Computed values

Calculations on the etch step (*Ge)2GeBr2 + HF(g) → (*Ge)GeBr2F + *GeH (HF breaking the Ge-Ge back bond; once the site has reacted with 1 Br2) on Ge(111) with one Br on each top Ge atom (1.25 nm² cell) with r2SCAN+rVV10 (remark: an adsorbed atom starts beneath the surface; includes the strain of a crowded layer; other bonds change too; the saddle covers only a later part of the step) yield a ΔZPE from the path's initial state to the transition state of -0.12 eV and a ZPE(TS) − ZPE(separated reactants) of -0.09 eV.